Computed values

With DD-RSH-CAM, we obtain for Zn on W's site in 2H-WSe2 [P63/mmc] a zero-phonon transition energy for hole capture by the q = -2 defect of 1.12 eV, a Franck-Condon shift dFC for capture of a hole by a center of charge -2 of 0.06 eV, a peak emission energy Eem for hole capture at charge -2 (if radiative) of 1.06 eV and a free-to-bound emission linewidth at 300 K (hole capture in charge state -2) of 0.13 eV.
With r2SCAN with HSE06 band edges, we obtain for La_{Li} in ferroelectric NbLiO3 [R3c, rhombohedral] (remark: the carriers may be the host's own; a charge may not be stable) a zero-phonon transition energy for electron capture by the q = +3 defect of 4.30 eV, a lattice relaxation energy for electron capture by the +3 charge state of 1.05 eV, an average vibrational quantum for electron capture by a centre of charge +3 of 62 meV, a Huang–Rhys factor (lower bound) for electron capture in the +3 charge state of 16.9, a classical barrier for nonradiative electron capture in the +3 charge state of 2.51 eV and an emission bandwidth at 300 K for electron capture by a center of charge +3 of 0.66 eV.
With HSE06 hybrid DFT, we obtain for Ru_{Al} in corundum (Al2O3) a zero-phonon transition energy for hole capture by the q = -1 defect of 4.36 eV, a Franck-Condon shift dFC for capture of a hole by a center of charge -1 of 1.07 eV, an average phonon energy ⟨ħω⟩ for hole trapping at a defect of charge -1 of 91 meV, a lower limit on the Huang–Rhys factor for hole capture by a center of charge -1 of 11.8, a classical hole capture barrier from the configuration coordinate diagram (initial charge -1) of 2.53 eV and a peak emission energy Eem for hole capture at charge -1 (if radiative) of 3.29 eV.
With r2SCAN with HSE06 band edges + a polaron self-interaction correction, we obtain for potassium at the zinc position in ZnInGaO4 [#160] (remark: this method missed its lab check on levels) a zero-phonon transition energy for electron capture by the q = 0 defect of 2.01 eV, a lattice relaxation energy for electron capture by the 0 charge state of 0.86 eV, an average vibrational quantum for electron capture by a centre of charge 0 of 49 meV, a Huang–Rhys factor (lower bound) for electron capture in the 0 charge state of 17.7, a classical barrier for nonradiative electron capture in the 0 charge state of 0.38 eV and an emission bandwidth at 300 K for electron capture by a center of charge 0 of 0.56 eV.
With HSE06 hybrid DFT, we obtain for K_{C} in 4H-SiC [P6_3mc, hexagonal] (at the 2b Wyckoff position with 4 Si nearest neighbours, average distance 1.88 Å) (remark: a lower state may be missing) a zero-phonon transition energy for electron capture by the q = +2 defect of 1.70 eV, a lattice relaxation energy for electron capture by the +2 charge state of 0.22 eV, an average vibrational quantum for electron capture by a centre of charge +2 of 85 meV, a Huang–Rhys factor (lower bound) for electron capture in the +2 charge state of 2.6, a classical barrier for nonradiative electron capture in the +2 charge state of 2.50 eV and a luminescence band maximum for radiative capture of an electron by the defect with charge +2 of 1.48 eV.
With r2SCAN with HSE06 band edges, we obtain for Ni_{In} in cubic In2O3 (at the 8a Wyckoff position with 6 O nearest neighbours, average distance 2.18 Å) (remark: this method missed its lab check on levels) a zero-phonon transition energy for hole capture by the q = 0 defect of 1.70 eV, a Franck-Condon shift dFC for capture of a hole by a center of charge 0 of 0.72 eV, an average phonon energy ⟨ħω⟩ for hole trapping at a defect of charge 0 of 50 meV, a lower limit on the Huang–Rhys factor for hole capture by a center of charge 0 of 14.3, a classical hole capture barrier from the configuration coordinate diagram (initial charge 0) of 0.34 eV and a free-to-bound emission linewidth at 300 K (hole capture in charge state 0) of 0.52 eV.
Calculations on Zr_{B} in cubic BAs [F-43m, cubic] with HSE06 hybrid DFT (remark: this method missed its lab check on levels) yield a zero-phonon transition energy for hole capture by the q = 0 defect of 1.29 eV, a Franck-Condon shift dFC for capture of a hole by a center of charge 0 of 0.24 eV, an average phonon energy ⟨ħω⟩ for hole trapping at a defect of charge 0 of 31 meV, a lower limit on the Huang–Rhys factor for hole capture by a center of charge 0 of 7.6, a classical hole capture barrier from the configuration coordinate diagram (initial charge 0) of 1.14 eV and a peak emission energy Eem for hole capture at charge 0 (if radiative) of 1.05 eV.
Calculations on C_{Y} in cubic Y2O3 [Ia-3, cubic] (24d site, 6-fold O coordination, mean distance 2.28 Å) with HSE06 hybrid DFT (remark: a charge may not be stable; this method missed its lab check on levels) yield a zero-phonon transition energy for hole capture by the q = -2 defect of 5.20 eV, a Franck-Condon shift dFC for capture of a hole by a center of charge -2 of 1.51 eV, an average phonon energy ⟨ħω⟩ for hole trapping at a defect of charge -2 of 100 meV, a lower limit on the Huang–Rhys factor for hole capture by a center of charge -2 of 15.2, a classical hole capture barrier from the configuration coordinate diagram (initial charge -2) of 2.26 eV and a peak emission energy Eem for hole capture at charge -2 (if radiative) of 3.69 eV.
Calculations on Sn_{P} in zinc-blende AlP with r2SCAN with HSE06 band edges (remark: this method missed its lab check on levels) yield a zero-phonon transition energy for hole capture by the q = -1 defect of 1.33 eV, a Franck-Condon shift dFC for capture of a hole by a center of charge -1 of 0.27 eV, an average phonon energy ⟨ħω⟩ for hole trapping at a defect of charge -1 of 42 meV, a lower limit on the Huang–Rhys factor for hole capture by a center of charge -1 of 6.3, a classical hole capture barrier from the configuration coordinate diagram (initial charge -1) of 1.07 eV and a free-to-bound emission linewidth at 300 K (hole capture in charge state -1) of 0.30 eV.
With r2SCAN with HSE06 band edges, we obtain for As_{Al} in rhombohedral AlF3 (remark: an unsure finite-size correction) a zero-phonon transition energy for electron capture by the q = +2 defect of 6.75 eV, a lattice relaxation energy for electron capture by the +2 charge state of 3.07 eV, an average vibrational quantum for electron capture by a centre of charge +2 of 85 meV, a Huang–Rhys factor (lower bound) for electron capture in the +2 charge state of 36.2, a classical barrier for nonradiative electron capture in the +2 charge state of 1.10 eV and an emission bandwidth at 300 K for electron capture by a center of charge +2 of 1.25 eV.
With DD-RSH-CAM, we obtain for B on Se's site in gamma-InSe [R3m] (on the 3a site with 3 In neighbours at a mean 2.65 Å) a zero-phonon transition energy for electron capture by the q = 0 defect of 0.96 eV, a lattice relaxation energy for electron capture by the 0 charge state of 0.33 eV, an average vibrational quantum for electron capture by a centre of charge 0 of 24 meV, a Huang–Rhys factor (lower bound) for electron capture in the 0 charge state of 13.5, a classical barrier for nonradiative electron capture in the 0 charge state of 0.30 eV and a luminescence band maximum for radiative capture of an electron by the defect with charge 0 of 0.63 eV.
Calculations on interstitial W in CaF2 [Fm-3m] with HSE06 hybrid DFT (remark: a lower state may be missing; this method missed its lab check on levels) yield a zero-phonon transition energy for hole capture by the q = +2 defect of 4.74 eV, a Franck-Condon shift dFC for capture of a hole by a center of charge +2 of 1.25 eV, an average phonon energy ⟨ħω⟩ for hole trapping at a defect of charge +2 of 55 meV, a lower limit on the Huang–Rhys factor for hole capture by a center of charge +2 of 22.7, a classical hole capture barrier from the configuration coordinate diagram (initial charge +2) of 2.42 eV and a peak emission energy Eem for hole capture at charge +2 (if radiative) of 3.48 eV.
Calculations on Ta_{Al} in ordered In0.125Al0.875N [Cm, monoclinic] (ordered-alloy cell, site 4b, N coordination number 4, mean interatomic distance to these N atoms 1.90 Å) with DD-RSH-CAM yield a zero-phonon transition energy for hole capture by the q = +1 defect of 3.63 eV, a Franck-Condon shift dFC for capture of a hole by a center of charge +1 of 0.89 eV, an average phonon energy ⟨ħω⟩ for hole trapping at a defect of charge +1 of 79 meV, a lower limit on the Huang–Rhys factor for hole capture by a center of charge +1 of 11.4, a classical hole capture barrier from the configuration coordinate diagram (initial charge +1) of 2.10 eV and a peak emission energy Eem for hole capture at charge +1 (if radiative) of 2.74 eV.
Calculations on Pb_{Ti} in rutile (TiO2) with r2SCAN with HSE06 band edges yield a zero-phonon transition energy for hole capture by the q = -2 defect of 2.44 eV, a Franck-Condon shift dFC for capture of a hole by a center of charge -2 of 0.69 eV, an average phonon energy ⟨ħω⟩ for hole trapping at a defect of charge -2 of 67 meV, a lower limit on the Huang–Rhys factor for hole capture by a center of charge -2 of 10.3, a classical hole capture barrier from the configuration coordinate diagram (initial charge -2) of 1.10 eV and a free-to-bound emission linewidth at 300 K (hole capture in charge state -2) of 0.55 eV.
Calculations on Ir on Ga's site in wurtzite GaN [P63mc] with r2SCAN with HSE06 band edges yield a zero-phonon transition energy for electron capture by the q = +2 defect of 1.77 eV, a lattice relaxation energy for electron capture by the +2 charge state of 0.54 eV, an average vibrational quantum for electron capture by a centre of charge +2 of 73 meV, a Huang–Rhys factor (lower bound) for electron capture in the +2 charge state of 7.4, a classical barrier for nonradiative electron capture in the +2 charge state of 0.70 eV and an emission bandwidth at 300 K for electron capture by a center of charge +2 of 0.50 eV.
Calculations on Zr_{Mg} in rock-salt MgO with HSE06 hybrid DFT yield a zero-phonon transition energy for hole capture by the q = +1 defect of 4.89 eV, a Franck-Condon shift dFC for capture of a hole by a center of charge +1 of 1.24 eV, an average phonon energy ⟨ħω⟩ for hole trapping at a defect of charge +1 of 81 meV, a lower limit on the Huang–Rhys factor for hole capture by a center of charge +1 of 15.2, a classical hole capture barrier from the configuration coordinate diagram (initial charge +1) of 2.69 eV and a peak emission energy Eem for hole capture at charge +1 (if radiative) of 3.65 eV.